Simulation summary

Slack's formula on r2SCAN's elastic constants gives CN (space group Pnnm) a lattice thermal conductivity at 300 K from the Slack model of 320.3 W/(m K). HSE gives Ga4GeSb2S (space group I-42m) a computed band gap E_g of 0.77 eV. r²SCAN predicts that Ni14GaSn (space group P4/mmm) has a G of 89 GPa and a Young's modulus of 232 GPa. r2SCAN+U gives Cu2NiTeO6 (space group Ibca) (temperature: 300) (remark: without scattering by spins) a r2SCAN+U Boltzmann-transport lattice thermal conductivity κ_l along the highest-κ direction at 300 K of 1.69 W/(m K), an average lattice thermal conductivity of the isotopically pure crystal at 300 K (BTE, r2SCAN+U) of 1.66 W/(m K), a κ_ph,a (300 K, r2SCAN+U BTE) of 1.65 W/(m K), a b-axis κ_L at 300 K from the phonon BTE with r2SCAN+U of 1.63 W/(m K) and a c-axis lattice thermal conductivity at 300 K from the Boltzmann transport equation with r2SCAN+U of 1.69 W/(m K). r²SCAN gives Zr6IrSb2 (space group P-62m) a ΔH_f of -0.79 eV per atom. r²SCAN gives the (10-13) surface of CaZn2Sb2 (space group P-3m1) a surface energy per unit area of 0.48 J/m². r²SCAN gives the (011) facet of V4Si2C (space group Pbam) a surface energy per unit area of 2.87 J/m². r²SCAN gives the (111) surface of NbNiGe2 (space group P4/nmm) a surface energy per unit area of 1.87 J/m². HSE predicts that Ba5Ga6O14 (space group Cmc21) has a net spin moment of 0.00 μB per atom. r²SCAN gives the (10-1) surface of Hf3ZrO (space group P-1) a surface energy per unit area of 2.07 J/m². HSE predicts that Mg3IrO6 (space group R-3) has a computed minimum direct band gap of 1.94 eV. GGA-PBEsol gives ordered Cu2Sn0.5Ge0.5 (space group Cmcm) a computed band gap E_g of 0.00 eV.